Mo(110)-(2×1)-O (θ = 1/2, 3-fold hollow sites), F atom (bonded to 2 Mo of the surface) of reacted ClF3 (split into Cl (on Mo) and 3 × F (on Mo)), θ = 0.89 nm⁻² | r2SCAN ΔSCF on r2SCAN+rVV10 geometries (remark: its lab check passed, but had no case like this; other products may be lower) | core-level F 1s binding energy (from the Fermi level, calibrated to one measured line): 684.12 eV